Calculated properties

- ZrHfO4 [Pc], hafnium-site tungsten complexed with a hydrogen interstitial defect, polar orthorhombic phase, Hf and Zr in alternate (001) planes, charge 0, spin 1/2, about C1 symmetry, nucleus: W with 1 H at 1.65 Å and 7 O at 2.05 to 2.22 Å, part of the defect and with the most spin: HSE06 (remark: transition-metal guests' couplings missed their lab check; much of the isotropic part may be the PAW potential's error; the PAW potential made test molecules' isotropic parts too large; the orbital term is left out, and may be large; the isotropic part lacks core polarization; in a test radical the isotropic part was over 25% off the all-electron value) isotropic hyperfine parameter a for ¹⁸³W -215 MHz